Calculated properties

* CuI (copper monoiodide) (P3m1): vdW-DF-cx net magnetic moment 0.0 μB per atom